According to LC-ωPBE-D3(BJ)/SMD//B3LYP-D4 with no outer waters, the aqueous equilibrium [V(H2O)6]³⁺ + HPO4²⁻ ⇌ [V(H2PO4)(OH)(H2O)4]⁺ + H2O (ligand, in any protonation state: phosphate) (remark: the same calculation in ωB97M-V/SMD missed its lab check; the method's mean absolute error on like measurements is 10.4 log units) has a log10 of the stability constant at 25 °C of 26.1.

At the r2SCAN+rVV10 level, the reaction Si-H* + LaCp3 → Si-La(C5H5)2* + CpH (ligand exchange on a hydrogen-ended surface) on Si(100)-(2×1):H (one H per dimer atom) (simulation box cross-sectional area: 1.18 nm2) (remark: not checked against measurements) shows a reaction barrier with respect to the adsorbed initial state of 1.06 eV, a barrier height measured from the separated reactants of 0.31 eV, a reverse activation barrier E$_{a}$,r with respect to the adsorbed products of 0.03 eV and an overall activation energy (maximum energy increase from any state to any later state, including desorption) of 1.79 eV.

At the r2SCAN+rVV10//rev-vdW-DF2 level, the splitting of surface-bound SiFI3 into surface-bound SiI3 and one fluorine adatom on the silicon/titanium-terminated (131) face of C54 TiSi2 (a-axis shortest, c-axis longest) (remark: the same calculation in rev-vdW-DF2 missed its lab check; an adsorbate has partly split; close to its periodic image, so may depend on the cell's size; the path may rise further; it probably has a faster way to split; only an estimate, as no saddle converged) shows an energy barrier for the surface reaction from the adsorbed initial state of 0.71 eV.

At the r²SCAN level, a C interstitial in beta-trisilicon tetranitride (charge state -2) shows a separation between carbon and its 3rd closest neighbouring silicon atom of 1.83 angstrom and a C–Si stretching force constant for the 3rd nearest Si atom of 14.9 eV/Å².

According to r2SCAN-D4//ωB97X-D3(BJ), the gas-phase dissociative ionization e⁻ + Ru(CO)4(py) → Ru(CO)3(py) + CO⁺ + 2 e⁻ (py: pyridine) (remark: not checked against measurements) has a thermochemical onset at 0 K of 15.15 eV.

According to RPBE//r2SCAN+rVV10, the reaction O-H* + O-AlMeCl* → (O)2AlCl* + CH4 (later ligand exchange; following O-H* + AlMe2Cl → O-AlMeCl* + CH4; the grafted Al is bonded to one O and one OH of the surface) on hydroxylated (0001) surface of hexagonal La$_{2}$O$_{3}$ with 10.0 OH groups per nm² (slab model with a 1.20 nm² lateral cell) (remark: r2SCAN+rVV10 missed its lab check on barriers) has an E$_{act}$ of 1.66 eV and an E$_{b}$,rev referenced to the adsorbed products of 1.05 eV.

At the DD-RSH-CAM level, a Pd-on-Al substitution in ordered Ga$_{0.5}$Al$_{0.5}$Sb (P-4m2) (chemically ordered alloy) shows a shortest Pd–Sb separation, defect charge 0 of 2.58 angstrom, a displacement of Pd from the lattice site in charge state 0 of 0.10 angstrom, a shortest Pd–Sb separation, defect charge -1 of 2.58 angstrom, a displacement of Pd from the lattice site in charge state -1 of 0.11 angstrom, a shortest Pd–Sb separation, defect charge -2 of 2.57 angstrom and a displacement of Pd from the lattice site in charge state -2 of 0.04 angstrom.

According to r2SCAN on HSE06 geometries, Hf on Ga's site next to Mg on Ga's site in β-Ga2O3 (C2/m) (charge +1, spin 1/2, on the Ga site with 6 O at a mean 2.00 Å and the Ga site with 6 O at a mean 2.00 Å, about C1 symmetry, nucleus: O with 3 Ga at 1.85 to 1.93 Å, 2.75 Å from the atom with the most spin) has a ¹⁷O NQCC of 6.15 MHz and a spin density integrated over the atom's Voronoi cell of 0.050 electrons.

According to ωB97M-V/C-PCM//B3LYP-D4, HF attack on a Ge(SiH$_{3}$)(OH)$_{2}$-SiH$_{3}$ cluster representing SiGe with Ge–Si bond rupture in aqueous medium (cluster-continuum, 1 added explicit waters, etchant at 1 M, direct pathway without adduct intermediate) (remark: this method missed its lab check) has a ΔG(separated reactants → reactant complex) at 25 °C of 18.3 kJ/mol, a Gibbs energy at 25 °C of the activated complex (forming Ge···F, breaking Ge···Si, transfer of H) minus that of the isolated reactants of 194.1 kJ/mol and a ΔG of the product complex vs. separated reactants (25 °C) of -25.8 kJ/mol.

At the r2SCAN on HSE06 geometries level, a pair made of a substitutional Sn dopant and a H interstitial in α-germanium (at the measured lattice, charge 0, spin 1/2, about C3v symmetry, nucleus: Ge with 4 Ge at 2.45 Å, 4.11 Å from the atom with the most spin, mean of 3 alike) (remark: this charge is never the stable one; sensitive to the k-mesh) shows a spin density integrated over the atom's Voronoi cell of 0.021 electrons.

At the DD-PBE0 on HSE06 geometries level, a pair made of a Ca-on-Zr substitution and a H interstitial in monoclinic zirconium(IV) oxide (charge 0, spin 1/2, about C1 symmetry, nucleus: O with 3 Zr at 2.11 to 2.17 Å and 1 O at 2.30 Å, 2.3 Å from the atom with the most spin) (remark: this charge is never the stable one) shows a ¹⁷O isotropic hyperfine coupling constant of -50.4 MHz, an A$_{dip}$(¹⁷O) (A∥ = A$_{iso}$ + 2A_dip) of -52.7 MHz, a ¹⁷O NQCC of -5.13 MHz and a spin density integrated over the atom's Voronoi cell of 0.326 electrons.

According to LAK on r2SCAN geometries, Se-substituted GaSb (F-43m, 1.56% Se occupancy on the Sb site, 2.7×10²⁰ cm⁻³) (regular array of uncharged dopant atoms, r2SCAN+rVV10-optimized cell of the undoped host, spin-orbit effects omitted) (remark: not checked against measurements) has a Fermi energy measured from the bottom of the conduction band for rigid filling of the undoped host bands with as many electrons of 0.349 eV and a g(E$_{F}$) of the undoped host in the rigid-band model at equal electron concentration of 2e+21 per eV per cm³.

At the r²SCAN level, Zn$_{2}$SnO$_{4}$ (P$_{4122}$) with 12.5% of the Zn sites occupied by In (3.1×10²¹ cm⁻³) (ordered array of neutral impurities, 4 nearest-neighbor O, pure host's r2SCAN lattice, local symmetry 2, spin-orbit coupling neglected) (remark: not checked against measurements; another form is close in energy, and other methods may prefer it) shows a v$_{doped}$/v$_{undoped}$ (band velocity at the Fermi surface, supercell folding corrected) of 1.01, a spectral weight of the unfolded band at the Fermi surface of 90 %, an indium admixture in the band at the Fermi energy of 17 % and a percentage contribution of the replaced atom to the undoped band at the Fermi level of 3.3 %.

At the r²SCAN level, interstitial Au in amorphous Ir$_{45}$Ta$_{55}$ (initially placed in the largest voids and relaxed, averaged over sites) (remark: a learned potential made the glass) shows a Bader charge of Au at the transition state of the easiest hop of -0.98 e, a volume enclosed by the zero-flux surfaces around Au at the lowest-barrier hop's saddle point of 19.6 Å³, a μ(Au) at the saddle point, lowest-barrier hop of 0 Bohr magnetons and a nearest-neighbour distance of Au at the saddle point of the lowest-barrier hop of 2.55 angstrom.

At the DD-PBE0 on HSE06 geometries level, the O–vacancy pair in cubic diamond (carbon) (charge +1, spin 1/2, about Cs symmetry, nucleus: C with 4 C at 1.53 to 1.55 Å, 2.42 Å from the atom with the most spin, mean of 2 alike, the higher in isotropic coupling's size of 2 such) (remark: may be spin-contaminated) shows a ¹³C isotropic hyperfine parameter a$_{iso}$ of 28.9 MHz, an anisotropic ¹³C HFC A$_{aniso}$ (A∥ = A$_{iso}$ + 2A_aniso) of 4.61 MHz and a spin density integrated over the atom's Voronoi cell of 0.036 electrons.

According to r2SCAN+rVV10, an unsupported w-GaN(10-10) film (P6_3mc, 6 cation layers) (clean surface, 2×1 supercell) (remark: not checked against measurements) has an interlayer separation Δz between cation planes 1 and 2 (plane 1 at the surface, two-face average) of 2.683 angstrom, an interlayer separation Δz between cation planes 2 and 3 (plane 1 at the surface, two-face average) of 2.744 angstrom and an interlayer separation Δz between cation planes 3 and 4 (plane 1 at the surface, two-face average) of 2.750 angstrom.

According to TASK, H-decorated O vacancy near the interface of amorphous HfO$_{2}$ on amorphous SiO$_{2}$ (distance from interface 1 into the amorphous HfO$_{2}$: 2.0 Å) (remark: one site in one model; a metastable level in HSE06; the passivant doesn't stay bonded at the defect; a nearby site is lower; a lower state of another sort isn't counted; includes a wider rearrangement of the stack; the same calculation in HSE06 missed its lab check) has a (+3/+2) charge transition level above the a-HfO$_{2}$ VBM of 3.63 eV.

At the r²SCAN level, MgZnO2 (Pmc21) with Sn on 12.5% of the Mg sites (2.6×10²¹ cm⁻³) (ordered alloy, periodic array of neutral dopants, at the undoped r2SCAN lattice, site symmetry m) (remark: not checked against measurements; the host is distorted throughout the cell) shows a ⟨d$_{NN}$⟩ around Sn of 2.274 angstrom, a minimum nearest-neighbour distance of Sn of 2.108 angstrom, a longest Sn nearest-neighbor bond length of 2.752 angstrom, a deviation of the tin position from the ideal site of 0.13 angstrom and a mean nearest-neighbour distance at the substitution site in the pristine host of 1.964 angstrom.

At the HISS level, Zn substituting for Si near the a-SiO$_{2}$/a-InGaZnO$_{4}$ interface (within a-SiO$_{2}$, 0.8 Å beyond interface 2, first shell of 4 O) (remark: one site in one model; a metastable level in HSE06; includes a wider rearrangement of the stack; involves a charge at which the stack's own anions bond to each other; not converged with the cell's size; the same calculation in HSE06 missed its lab check) shows a (0/-1) charge transition level above the a-InGaZnO$_{4}$ VBM of 2.48 eV.

At the ωB97M-V//r2SCAN+rVV10 with a CCSD(T) cluster correction level, the etch step (*O)SiF3 + Cl(g) → *O• + SiClF3(g) (Cl• breaking the last Si-O back bond, from the Si side; once the site has reacted with 1 HF) on amorphous SiO2 with 4.1 F per nm² (at a site where one Si atom starts bonded to F at 1.56, F at 1.56, F at 1.57, O at 1.60 Å, 1.45 nm² cell) (remark: not checked against measurements; one patch of a glass that a learned potential made; one site of one small amorphous model; the surface is metastable, as it has a lower form; without the halogen atom's spin-orbit coupling) shows an adsorption energy before reaction (negative if bound) of -0.18 eV, an overall reaction energy, separated reactants to separated products of 1.61 eV and an energy of the adsorbed product state with respect to the separated reactants of 1.32 eV.

At the DD-RSH-CAM level, a Rh-on-Pb substitution in galena (lead monosulfide) (Fm-3m) (remark: this method missed its lab check on levels) shows a zero-phonon line for electron capture in charge state +1 of 0.37 eV.

At the r2SCAN+rVV10//rev-vdW-DF2 level, *CH$_{3}$CH(CH$_{3}$)O → *CH$_{3}$C(CH$_{3}$)O + *H on the Si/Ti-terminated Ti$_{5}$Si$_{3}$(0001) facet (remark: the same calculation in rev-vdW-DF2 missed its lab check; run without spin, with rev-vdW-DF2's change with spin added; the program warned about an electronic state; the barrier may be too low, as DFT didn't follow the whole path) shows an energy barrier for the surface reaction from the adsorbed initial state of 1.13 eV.

According to LAK on r2SCAN geometries, V-substituted SiGe (F-43m, 1.56% V occupancy on the Ge site, 3.7×10²⁰ cm⁻³) (ordered alloy, periodic dopants in charge state q = 0, undoped lattice parameters from r2SCAN, w/o SOC) (remark: the same calculation in HSE06 missed its lab check) has an optical effective mass of holes m*$_{opt}$ of 0.403 m_e and a plasma energy E$_{p}$ without background dielectric screening of 1.12 eV.

According to r2SCAN ΔSCF on r2SCAN+rVV10 geometries, an S atom (bonded to 4 W of the surface) of reacted COS (split into CO (on W) and S (on W)) on clean W(110) (surface concentration Γ = 0.88 nm⁻²) (remark: not checked against measurements; other products may be lower) has a S 2p3/2 BE shift (after adding the work function of the surface without adsorbates, reference: S attached to C in COS vapor) of -3.91 eV, a S 2p3/2 BE shift, initial-state part (adsorbate-free surface WF added, reference: S bonded to C in gas-phase COS) of 0.18 eV and an electronic relaxation part of the work-function-corrected sulfur 2p3/2 XPS shift vs. S attached to C in COS vapour (Φ of the adsorbate-free surface added) of -4.09 eV.